r²SCAN predicts that Zr2Pd2Ag in P4/mbm, #127 has a mean ε2 over 800–2500 nm (interband only, no Drude term) of 36.